## Zr2InN MAX phase, sulfur replacing nitrogen, substitution level 1/8
DFT (PBEsol) results
density of states within about 0.4 eV of the Fermi level: 0.413 states/eV per atom

## W4C3 (R-3m)
TM results
density of states within about 0.2 eV of the Fermi level: 0.461 states/eV per atom

## LaTl5Te4 (lanthanum thallium telluride) (C2/m), (010)-oriented surface, 6.9 Å thick layer
r2SCAN meta-GGA results
calculated band gap: 0.95 eV

## IrNi2AgO6 (iridium nickel silver oxide) (R3)
DFT-LDA results
density of states within about 0.4 eV of the Fermi level: 0.790 states/eV per atom
largest spin moment on one atom: 0.017 μB

## ZrNi5B2 (zirconium nickel boride) (Immm), (100)-oriented surface, 6.7 Å thick layer
r2SCAN meta-GGA results
density of states within about 0.2 eV of the Fermi level: 0.551 states/eV per atom

## Hf-Sn compound Hf2Sn, (001) surface slab, around 14 angstroms thick, outermost hafnium swapped out for zirconium
TM results
work function: 3.76 eV

## Sn4Bi2P (tin bismuth phosphide) (R-3m), (10-11)-oriented surface, 11.0 Å thick layer
vdW-DF-cx results
density of states within about 0.2 eV of the Fermi level: 0.468 states/eV per atom

## Pt2GeSi (Pmc21)
MACE-MPA-0 (machine-learned potential) results
formation energy: -0.58 eV/atom

## K2N2Cl, (010) film, about 8 Å thick (on the ordered crystal's own axes)
optB86b-vdW results
density of states within about 0.2 eV of the Fermi level: 0.671 states/eV per atom

## CaAuAl2 (Cmcm), (001) surface, 10.5 Å film
HSE06 hybrid DFT results
work function: 4.16 eV

## ScZrIn (P63/mmc), (10-10) surface, 4.3 Å film
r2SCAN+D3(BJ)-ATM results
surface energy: 1.62 J/m2

## HfPd2Ag (P4/mmm), (110) surface, 12.0 Å film
N12 results
work function: 4.10 eV

## Lu2Si2O7 (C2/m), Cr substituting for Si, 1 in 6
HSE06 hybrid DFT results
lattice constant a: 6.726 Å
lattice constant b: 8.922 Å
lattice constant c: 4.787 Å
mean distance from the doped site to its 4 nearest neighbours: 1.757 Å
change in volume per atom: 1.233 %

## Cr2WMoC4 (chromium tungsten molybdenum carbide) (Pmm2), manganese replacing chromium (site 2 of 2), substitution level 1/8
r2SCAN meta-GGA results
lattice constant a: 2.735 Å
lattice constant b: 2.815 Å
lattice constant c: 9.691 Å
mean distance from the doped site to its 6 nearest neighbours: 2.082 Å
change in volume per atom: -0.274 %

## Sr2CrNbO6 (strontium chromium niobium oxide) (C2/m), neutral oxygen monovacancy (5-fold site), cell size N_atoms = 30
r2SCAN+rVV10 results
remark: not the ground state
net spin moment of the cell: 9 μB
largest spin moment on one atom: 2.792 μB

## Zr4NbN4 (zirconium niobium nitride) (I4/m), (100)-oriented surface, 10.6 Å thick layer
PET-MAD-S 1.6 (machine-learned potential) results
surface energy: 2.32 J/m2

## Y3AlInN5 (yttrium aluminum indium nitride) (Imm2)
AM05 results
remark: doubtful: it includes the strain energy of another functional's geometry
energy of mixing from Y3In2N5 and Y3Al2N5 in the Immm structure: 2.862 meV/atom

## As2 Ga2 In1 Sb1 (Cm)
HSE06 hybrid DFT results
shortest distance between two atoms: 2.464 Å

## Y4ScSe7 (yttrium scandium selenide) (Cm)
SOGGA results
density of states within about 0.4 eV of the Fermi level: 0.245 states/eV per atom

## Pt, (10-10) film, about 10 Å thick, with Ag for the outermost Pt
HSE06 hybrid DFT results
work function: 4.68 eV

## AgCo2NiF8 (silver cobalt nickel fluoride) (Cmmm)
r2SCAN meta-GGA results
remark: not the ground state
lattice constant a: 6.649 Å
lattice constant b: 6.772 Å
lattice constant c: 6.506 Å
density: 4.947 g/cm³
mean distance to the nearest neighbour: 1.994 Å
shortest distance between two atoms: 1.923 Å

## LaPdMnGe2 (lanthanum palladium manganese germanide) (I-4m2), neutral palladium interstitial, 25-atom supercell, referenced to the pure elements
DFT (PBEsol) results
formation energy: 1.71 eV

## Ca3V2O8 (calcium vanadium oxide) (R-3m)
r2SCAN meta-GGA results
formation energy: -3.10 eV/atom
measured: Ca3V2O8 (R3c): formation enthalpy -3782.5 kJ/mol (298 K)

## TaTiNb5V5 (P2/m)
optPBE-vdW results
volume: 16.2 Å³/atom